Simulation summary

crystal  system  method  remark  result
amorphous-phase Ga2O3  O atom (bonded to 3 Ga; 2.37 Å from the defect) at an O vacancy (charge +2; the missing O was bonded to 3 Ga; nearest metals Ga at 2.0 Å, Ga at 2.1 Å, Ga at 2.7 Å, Ga at 3.0 Å and Ga at 3.0 Å)  LAK on r2SCAN geometries  such values missed their lab check; a learned potential made the glass  ¹⁷O quadrupole coupling constant (C_Q) 5.30 MHz
amorphous-phase InGaZnO4  O atom (bonded to 3 Ga; to 1 In and 2 Ga without the defect; 2.89 Å from the defect) at interstitial H (charge -1; as H on metal; nearest metals In at 1.8 Å, Zn at 2.0 Å, Ga at 2.9 Å, Ga at 3.0 Å and Ga at 3.2 Å)  r2SCAN  such values missed their lab check; a learned potential made the glass; usually not the lowest form at this charge; includes a lasting rearrangement of the glass  ¹⁷O quadrupole coupling constant (C_Q) 5.21 MHz; EFG asymmetry parameter η 0.67
amorphous multicomponent oxide with In, Ga and Zn cations in a mole ratio of 1:2:1  O atom (bonded to 2 In, 1 Ga and 1 Zn; 3.81 Å from the defect) at an O vacancy (charge +2; the missing O was bonded to 2 In and 1 Ga; nearest metals In at 2.4 Å, Ga at 2.6 Å, Ga at 2.8 Å, In at 3.0 Å and Ga at 3.2 Å)  LAK on r2SCAN geometries  such values missed their lab check; a learned potential made the glass  ¹⁷O quadrupole coupling constant (C_Q) 1.07 MHz
In-Ga-O in the amorphous phase (In:Ga at. ratio 3:1)  O atom (bonded to 4 In; 3.93 Å from the defect) at interstitial H (charge +1; as a hydroxyl; nearest metals In at 2.5 Å, In at 2.6 Å, In at 2.8 Å, In at 2.9 Å and In at 2.9 Å)  r2SCAN  such values missed their lab check; a learned potential made the glass  ¹⁷O quadrupole coupling constant (C_Q) 4.22 MHz; EFG asymmetry parameter η 0.51
amorphous multicomponent oxide with In, Ga and Zn cations in a mole ratio of 4:2:3  O atom (bonded to 1 In and 2 Zn; 3.79 Å from the defect) at an O vacancy (charge +2; the missing O was bonded to 1 In, 1 Ga and 1 Zn; nearest metals Zn at 2.1 Å, Ga at 2.4 Å, In at 2.5 Å, In at 3.0 Å and Zn at 3.0 Å)  r2SCAN  such values missed their lab check; a learned potential made the glass  ¹⁷O quadrupole coupling constant (C_Q) -3.74 MHz; EFG asymmetry parameter η 0.84
In-Zn-O in the amorphous phase (In:Zn at. ratio 1:1)  O atom (bonded to 3 In and 1 Zn at 2.04 to 2.23 Å), non-defective cell, melt-quench realization 3  r2SCAN with semicore states  such values missed their lab check; a learned potential made the glass  ¹⁷O quadrupole coupling constant (C_Q) 2.29 MHz
amorphous In-Zn oxide (In:Zn = 2:1)  O atom (bonded to 3 In and 1 Zn at 2.01 to 2.50 Å), defect-free, quenched sample 1  LAK on r2SCAN geometries  such values missed their lab check; a learned potential made the glass  ¹⁷O quadrupole coupling constant (C_Q) 2.45 MHz
amorphous multicomponent oxide with In, Ga and Zn cations in a mole ratio of 4:1:1  O atom (bonded to 2 In and 1 Ga; 2.55 Å from the defect) at interstitial H (charge -1; as H on metal; nearest metals In at 1.9 Å, Zn at 2.0 Å, In at 2.0 Å, Ga at 3.2 Å and In at 3.5 Å)  r2SCAN  such values missed their lab check; a learned potential made the glass; usually not the lowest form at this charge  ¹⁷O quadrupole coupling constant (C_Q) 4.48 MHz; EFG asymmetry parameter η 0.49
amorphous multicomponent oxide with In, Ga and Zn cations in a mole ratio of 10:1:1  O atom (bonded to 4 In; 3.03 Å from the defect) at interstitial H (charge -1; as a hydroxyl; nearest metals Zn at 2.3 Å, Ga at 2.4 Å, In at 2.6 Å, In at 2.6 Å and In at 2.9 Å)  HSE06 on r2SCAN geometries  such values missed their lab check; a learned potential made the glass; it may ionize in a larger cell; metals trap two of the electrons, and in HSE06 such forms are almost never as stable as charge +1; includes a lasting rearrangement of the glass  ¹⁷O quadrupole coupling constant (C_Q) 2.21 MHz
amorphous multicomponent oxide with In, Ga and Zn cations in a mole ratio of 1:3:6  O atom (bonded to 1 Ga and 2 Zn; 2.80 Å from the defect) at an O vacancy (charge +2; the missing O was bonded to 1 Ga and 3 Zn; nearest metals Zn at 1.9 Å, Zn at 2.4 Å, Ga at 2.8 Å, Zn at 3.0 Å and Zn at 3.1 Å)  LAK on r2SCAN geometries  such values missed their lab check; a learned potential made the glass  ¹⁷O quadrupole coupling constant (C_Q) 4.01 MHz
amorphous multicomponent oxide with In, Ga and Zn cations in a mole ratio of 1:1:4  O atom (bonded to 3 In and 1 Zn; 3.26 Å from the defect) at interstitial H (charge -1; as a hydroxyl; nearest metals In at 2.5 Å, Zn at 2.7 Å, Zn at 2.7 Å, Zn at 2.7 Å and Zn at 2.7 Å)  r2SCAN  such values missed their lab check; a learned potential made the glass; metals trap two of the electrons, and in HSE06 such forms are almost never as stable as charge +1; includes a lasting rearrangement of the glass  ¹⁷O quadrupole coupling constant (C_Q) -1.69 MHz; EFG asymmetry parameter η 0.57
amorphous multicomponent oxide with In, Ga and Zn cations in a mole ratio of 1:1:2  O atom (bonded to 2 Ga and 2 Zn; 3.73 Å from the defect) at interstitial H (charge -1; as a hydroxyl; nearest metals Zn at 2.5 Å, Zn at 2.6 Å, Ga at 2.9 Å, In at 3.4 Å and Ga at 3.5 Å)  HSE06 on r2SCAN geometries  such values missed their lab check; a learned potential made the glass; metals trap two of the electrons, and in HSE06 such forms are almost never as stable as charge +1  ¹⁷O quadrupole coupling constant (C_Q) -2.01 MHz
amorphous multicomponent oxide with In, Ga and Zn cations in a mole ratio of 2:1:1  O atom (of a hydroxyl; neighbours Ga at 2.03 Å (which has 5 O), In at 2.30 Å (4 O); H at 0.980 Å; 0.98 Å from the defect) at interstitial H (charge -1; as a hydroxyl; nearest metals Ga at 2.4 Å, Ga at 2.7 Å, In at 2.7 Å, Ga at 2.8 Å and Ga at 3.1 Å)  HSE06 on r2SCAN geometries  such values missed their lab check; a learned potential made the glass; the structure isn't a minimum in HSE06; it may ionize in a larger cell; metals trap two of the electrons, and in HSE06 such forms are almost never as stable as charge +1; the sign means little, as η is near 1  ¹⁷O quadrupole coupling constant (C_Q) 5.43 MHz; EFG asymmetry parameter η 0.91